Task: estimate the r2SCAN+rVV10 on rev-vdW-DF2 geometries result for an ordered monolayer of the carboxylic acid C13H26O2 (R-COOH → RCOO* + ½ H2, R = dodecyl) on bare (110)-oriented molybdenum surface (4.09 molecules per nm², 2 per cell) (remark: this kind of calculation missed its lab check; such changes were mostly too negative; a carboxylate has bent over, and binds through its carbon too).
Answer: work function shift ΔΦ on coating -0.86 eV

Task: estimate the HSE06 on r2SCAN geometries result for an added Mg atom in a-SiCN:H (H content 39 at.%) (mean over cells' lowest sites) (remark: not checked against measurements; the glass is a bond-switching model).
Answer: (2+/0) defect level above the top of the valence band 1.77 eV

Task: estimate the transition-state theory on r2SCAN+rVV10 result for the reaction Ru(chd)(CO)3 → Ru(chd)(CO)2* + CO* (Ru(chd)(CO)3 = tricarbonyl(1,3-cyclohexadiene)ruthenium) on Cu (111), bare (0.88 nm² cell, gas at 10 Pa) (remark: this method missed its lab check on sticking probabilities; a lower, reacted state exists; with estimated vibrations).
Answer: Arrhenius activation energy of the reaction from the adsorbed state at 250 °C 0.11 eV, lg(A/s⁻¹) for the forward reaction of the adsorbed reactant, T = 250 °C 12.9, log10[k(250 °C)/s⁻¹] for the adsorbed precursor state reacting 11.8, log kb (base 10, backward reaction, s⁻¹) at 250 °C 3.9 and log10 of the forward rate per site in s⁻¹ at 250 °C, ignoring the reverse reaction 4.2

Q: What does HISS give for a substitutional Br impurity at the O site in α-Al2O3 (net spin 1 μB at charge +4 and 2 μB at charge +3, in a metastable form at charge +3) (remark: it has rearranged away from the named sites; one charge is never the lowest (negative U); the spin is unsure; an unsure charge correction; this method missed its lab check)?
A: The (4+/3+) defect level above the top of the valence band is 2.05 eV and the (4+/3+) defect level below the bottom of the conduction band is 7.40 eV.

Task: estimate the r2SCAN+rVV10 result for the reaction Si-O + H2O → Si-OH + H-O of one molecule with one Si-O bond in densified amorphous SiO2 (at one 1.65 Å bond picked for a low transition state, with the attacked Si bonded to 4 O, and the leaving O to 2 Si at an angle of 123° to the bond, at the transition state) (remark: the glass is a bond-switching model).
Answer: imaginary frequency (rest of the glass fixed) 872 cm⁻¹, Si(attacked)–O(leaving) distance 1.98 Å, interatomic distance from the attacked Si center to the O of the reacting molecule 1.76 Å, O(molecule)–H(transferred) distance 1.17 Å and separation between the departing oxygen and the hydrogen being transferred 1.25 Å

Task: estimate the PBEsol on HSE06 geometries result for a vacancy of In next to interstitial H in InGaZnO4 (P2/m) (Ga and Zn ordered in rows, charge -1, spin 1/2, on the In site with 6 O at a mean 2.19 Å, about Cs symmetry, nucleus: O with 1 Zn at 2.02 Å and 2 In at 2.22 to 2.23 Å, with the most spin).
Answer: ¹⁷O isotropic hyperfine coupling constant -20.3 MHz, A_dip(¹⁷O) (A∥ = A_iso + 2A_dip) -81.0 MHz, ¹⁷O quadrupole coupling constant -8.07 MHz and N↑ − N↓ in the atom's Voronoi cell 0.566 electrons

Q: What does ωB97X-D3(BJ) give for an intermediate of the gas-phase ligand exchange Al(CH3)2Cl + AlI3 → Al(CH3)2I + AlClI2 (singlet, with both the old and the new bonds)?
A: The Al–Cl distance (bond broken in the reaction) is 2.33 Å, the Al–Cl Mayer BO (bond cleaved in the reaction) is 0.58, the Al–I distance (bond broken in the reaction) is 2.58 Å, the Al–I Mayer BO (bond cleaved in the reaction) is 0.79, the d(Al–I) for the bond formed by the reaction is 2.67 Å and the MBO(Al–I) for the bond formed during the reaction is 0.58.

Q: What does r2SCAN+rVV10 give for Sb on Sn's site beside a vacancy of S in free-standing monolayer 1T-SnS2?
A: The stable defect charge q (EF = midgap) is 1 e.

Task: estimate the rev-vdW-DF2 result for CH3 adsorbed on (111)-oriented, Al/Sc-terminated Al3Sc after predeposition of 16.4 Al atoms per nm² (1.16 nm² cell) (remark: this method missed its lab check on clean surfaces; the surface itself rearranges).
Answer: energy of adsorption (negative = exothermic) -2.64 eV and adsorption energy relative to that on the clean surface (positive = destabilized) -0.47 eV

Q: What does RPBE//r2SCAN+rVV10 give for the reaction O-H* + Hf(NEtMe)4 → O-Hf(NEtMe)3* + HNEtMe (first ligand exchange) on La2O3 (0001) (hexagonal, hydroxylated, 10.0 OH/nm²) (1.20 nm² cell) (remark: not checked against measurements)?
A: The adsorption energy of the reactant before it reacts (negative values mean binding) is 1.22 eV, the net reaction energy including product desorption, from separated reactants to separated products is -0.59 eV, the reaction energy at the most stable site found, from separated reactants to separated products is -0.82 eV, the energy change from separated reactants to products still adsorbed on the surface is 0.40 eV and the E_des (product) is -0.99 eV.

Task: estimate the HSE06-D3(BJ)//r2SCAN+rVV10 result for the reaction O-H* + MoO2Cl2 → O-MoO2Cl* + HCl at a full inhibitor layer of butylphosphonic acid (bound by BuPO3H2 + OH* → PC4H10O3* + H2O; 4.7 per nm²), less one molecule per cell, on OH-terminated amorphous Ta2O5 (4.7 OH nm⁻²) (1.27 nm² cell) (remark: not checked against measurements; one patch of a glass that a learned potential made; the reference layer relaxed to a lower form; the slab has a lower form).
Answer: TS energy relative to separated reactants 0.66 eV, ΔE‡ (from the adsorbed state) 1.95 eV, ΔETS, inhibited minus uninhibited surface, each at its best site 2.03 eV, reaction energy before product desorption, relative to the separated reactants -0.28 eV and net reaction energy with reactants and products at infinite separation -0.07 eV

Task: estimate the r2SCAN+rVV10//rev-vdW-DF2 result for the dissociation of adsorbed CH3C(O)2CHC(CH2)O into adsorbed CH3C(O)2CC(CH2)O and H on Rh(211) (remark: the same calculation in rev-vdW-DF2 missed its lab check; the slab's lower magnetic state isn't used).
Answer: activation barrier relative to the adsorbed reactant 0.86 eV

Q: What does r2SCAN + SOC give for MgNi6Ge6 (P6/mmm) (r2SCAN structure)?
A: The product of bulk resistivity and electron mean free path for current along a, with constant mean free path is 20.2 ×10⁻¹⁶ Ω m², the resistivity–mean free path product for transport along c, constant-λ approximation is 7.85 ×10⁻¹⁶ Ω m² and the resistivity-mean free path product ρλ in the constant-λ approximation (from the orientationally averaged conductivity) is 13.2 ×10⁻¹⁶ Ω m².

Task: estimate the HSE06 + Boltzmann transport with a constant mean free path result for cubic TaC (r2SCAN structure) (remark: the same calculation in r2SCAN missed its lab check).
Answer: weak-field ordinary Hall coefficient at 295 K -0.978 ×10⁻¹⁰ m³/C

Q: What does r2SCAN+rVV10 give for one K atom on a substrate-free 1H-MoTe2 single layer with an isolated Te vacancy in the upper atomic plane of Te (at the transition state for passing through)?
A: The energy required to deform the sheet is 4.43 eV.

Q: What does DFT-r2SCAN give for an In atom (bonded to 4 O and 1 H; to 4 O without the defect; 1.93 Å from the defect) at interstitial H (charge -1; as H on metal; nearest metals Zn at 1.8 Å, In at 1.9 Å, Zn at 2.9 Å, Ga at 3.0 Å and Zn at 3.2 Å) in amorphous InGaZnO_x (In/Ga/Zn molar ratio 1/1/2) (remark: such values missed their lab check, which had only other elements; a learned potential made the glass; usually not the lowest form at this charge)?
A: The QCC C_Q for In-115 is 136 MHz and the quadrupolar asymmetry is 0.26.

Task: estimate the r2SCAN-D4//ωB97X-D3(BJ) result for the gas-phase dissociative ionization e⁻ + ZnH(NEtMe) → ZnH + NEtMe⁺ (rearranged) + 2 e⁻ (remark: not checked against measurements).
Answer: thermochemical threshold Eth(0 K) 8.17 eV

Q: What does PBEsol ΔSCF on r2SCAN+rVV10 geometries give for a C atom (in C9H15Pt; bonded to 3 H and Pt; C-Pt 2.04 Å; one of 2 alike) of the adsorbed product of the step Pt(MeCp)Me3 → C9H15Pt* + H* (Pt(MeCp)Me3 dissociates at a C-H bond of the ring's methyl) on bare (111)-oriented iridium surface (coverage 0.98 per nm²) (remark: its lab check passed, but had no case like this; the product may have lower forms; a charge-transfer final state, so the main line may lie higher)?
A: The Fermi-referenced C 1s XPS binding energy calibrated to a single measured peak is 284.20 eV.

Task: estimate the DFT-PBEsol result for Cu65O35 (amorphous) (melt-quenched) (remark: a learned potential made the glass).
Answer: density of states at the Fermi level 0.57 states/(eV atom)

Q: What does transition-state theory on rev-vdW-DF2//r2SCAN+rVV10 give for the reaction Zr(NMe2)4 → Zr(NMe2)3* + NMe2* (Zr(NMe2)4 = tetrakis(dimethylamido)zirconium) at a full inhibitor layer of (dimethylamino)trimethylsilane (bound by SiMe3(NMe2) → SiC5H14N* + ½ H2; 2.0 per nm²) on W (110), bare (1.48 nm² cell, gas at 10 Pa) (remark: not checked against measurements; other bonds change too; the inhibitors move aside, over an unknown barrier; the product can fall back, so it assumes a further step that takes 1 s; with estimated vibrations)?
A: The log₁₀ of the net reaction rate per surface site (s⁻¹) at 150 °C, side reactions ignored is -22.5, the log₁₀ of the net reaction rate per surface site (s⁻¹) at 250 °C, side reactions ignored is -22.2 and the log₁₀ of the net reaction rate per surface site (s⁻¹) at 350 °C, side reactions ignored is -21.9.

Task: estimate the rev-vdW-DF2 result for atomic N overlayer on the Ni-Si co-terminated (111) face of NiSi (1.16 nm² cell) (remark: not checked against measurements; the surface itself rearranges; at best metastable in rev-vdW-DF2; lies above a mixture of thinner and denser layers in rev-vdW-DF2; may be far too high, as forms that rebuild the surface were set aside).
Answer: E_form per adsorbate (mean, 13.0 nm⁻², N2(g) reference) -0.47 eV

Q: What does DFT-PBEsol give for the band of the bend of OH bonded to two Hf (the higher in wavenumber of 2 such; 2 modes per cell) at the reacting site before the step O-H* + SiMe3(NMe2) → O-SiMe3* + HNMe2 on OH-covered monoclinic HfO2(-111) (2.3 terminal OH nm⁻², 2.3 bridging OH nm⁻²) (1.3 nm² cell) (remark: such values missed their lab check in r2SCAN+rVV10)?
A: The intensity-weighted harmonic frequency ΣI_iω_i/ΣI_i is 1139 cm⁻¹.

Q: What does r2SCAN+rVV10 give for an isolated Ru adatom on Ru(0001) biaxially stretched by 1.5% (remark: not checked against measurements)?
A: The adatom migration barrier for hopping in the most favorable direction is 0.531 eV.

Task: estimate the r2SCAN+rVV10 result for the reaction OH* + H2 → H* + H2O on amorphous MoO3 with 4.1 OH per nm² (a model of molybdenum's native oxide) (1.46 nm² cell) (remark: one patch of a glass that a learned potential made).
Answer: dTS(H–O) of the bond formed in the reaction 1.27 Å, dTS(Mo–H) of the bond formed in the reaction 1.86 Å, transition-state distance of the cleaved H-H bond 0.93 Å, Mo–O separation at the saddle point for the bond that breaks 1.99 Å, lower bound on ν_imag of the transition state 605 cm⁻¹ and ZPE correction to the transition-state energy, relative to the separated reactants 0.13 eV

Task: estimate the DFT-r2SCAN result for an In vacancy defect next to a substitutional F impurity at the O site in bixbyite In2O3 (Ia-3) (in its lowest form at each charge) (remark: not checked against measurements).
Answer: lowest eigenvalue of the elastic dipole tensor in charge state -2, with the Fermi level at the VBM (positive for lattice expansion) 3.3 eV, P2 (principal elastic dipole components ordered P1 ≤ P2 ≤ P3, positive = expansive), q = -2, EF = E_VBM 5.1 eV and largest principal value of the elastic dipole tensor in charge state -2 with the Fermi level at the VBM (positive for lattice expansion) 10.1 eV

Task: estimate the DD-r2SCAN result for a substitutional Pd impurity at the Si site in 4H-SiC (on the hexagonal site of Si, net spin 1 μB at charge +1 and 2 μB at charge 0) (remark: such values missed their lab check).
Answer: Franck–Condon relaxation energy in charge state +1 after a vertical transition from charge state 0 0.27 eV, electron–phonon coupling strength (Huang–Rhys factor) in charge state +1, from the geometry of charge state 0 4.3, energy of the effective phonon mode at charge +1, 1D configuration coordinate for the +1/0 transition 53 meV, Franck–Condon relaxation energy in charge state 0 after a vertical transition from charge state +1 0.29 eV, electron–phonon coupling strength (Huang–Rhys factor) in charge state 0, from the geometry of charge state +1 4.4 and energy of the effective phonon mode at charge 0, 1D configuration coordinate for the +1/0 transition 56 meV

Task: estimate the DD-PBE0 result for O interstitial in amorphous In-Ga-O (In:Ga = 1:1) (at a site where it rests at charge 0 as a peroxide ion, with O bonded to Ga at 1.97 Å, In at 2.23 Å, In at 2.53 Å, and O bonded to Ga at 1.85 Å, In at 2.34 Å) (remark: a learned potential made the glass; not checked against measurements, and a related check on crystals missed; a single hole may be bound too weakly; one site in one model).
Answer: effective two-electron correlation energy (U_eff) -1.40 eV

Q: What does r2SCAN-D4/SMD//B3LYP-D4 with 12 explicit outer waters give for the aqueous speciation reaction [Hf(OH)4(H2O)2] + NH2OH = [Hf(NH2O)(OH)3(H2O)2] + H2O (ligand, in any protonation state: hydroxylamine) (remark: not checked against measurements, and ωB97M-V/SMD's mean absolute error on binding constants is 1.8 log units)?
A: The log K at 25 °C is 6.1.

Q: What does r2SCAN+rVV10 give for a shorted capacitor of polar (Pca21) Hf0.5Zr0.5O2 (001) between Ti-ended TiN(111) electrodes (8 cation planes thick, ordered alloy, rock-salt TiN strained to fit the film, abrupt single-domain model, polarization counted from cubic fluorite, polarized from bottom to top, with one O vacancy between cation planes 3 and 4 from the bottom, on a site that is fourfold in the bulk, one per 79 Å², neutral cell) (remark: not checked against measurements; the film became distorted at an interface)?
A: The defect formation energy of the vacancy (chemical potential from O2 at 0 K, no correction applied) is 6.56 eV, the Bader electron transfer ΔN (defect → bottom-electrode atoms) is -0.01 and the Bader electron transfer from the defect to the top electrode atoms is -0.01.

Q: What does HSE06 on r2SCAN geometries give for an O atom (bonded to 3 In and 1 Zn at 2.04 to 2.34 Å) in amorphous In-Ga-Zn oxide (In:Ga:Zn = 3:1:2) (defect-free, quenched sample 5) (remark: such values missed their lab check; a learned potential made the glass)?
A: The ¹⁷O QCC (C_Q) is -2.86 MHz.

Task: estimate the r2SCAN with semicore states result for an O atom (bonded to 1 In and 3 Zn at 1.97 to 2.15 Å) in amorphous InGaZnO_x (In/Ga/Zn molar ratio 2/1/2) (defect-free, quenched sample 1) (remark: such values missed their lab check; a learned potential made the glass; the sign means little, as η is near 1).
Answer: ¹⁷O QCC (C_Q) -2.19 MHz

Q: What does ωB97M-V/SMD//B3LYP-D4 give for the reaction of the SiO2 model cluster Si(OSiH3)3-OH with HF2⁻ and NH4⁺ in water that breaks the Si–O bond (3 further explicit waters, etchant at 1 mol/L, its parts already together, associative path) (remark: this method missed its lab check)?
A: The Gibbs energy change ΔG for forming the prereaction complex from the separated reactants at 25 °C is 26.8 kJ/mol, the Gibbs free energy of the first transition state (Si-F bond formation) relative to the separated reactants at 25 °C is 49.2 kJ/mol, the Gibbs free energy of the first intermediate (adduct) relative to the separated reactants at 25 °C is 36.5 kJ/mol, the Gibbs free energy change from the isolated reactants to the second transition state (hydrogen transfer) at 25 °C is 40.5 kJ/mol, the relative Gibbs energy of the adduct INT2 (25 °C, separated reactants as zero) is 31.9 kJ/mol and the TS3 free energy vs. free reactants (Si-O bond rupture, 25 °C) is 48.6 kJ/mol.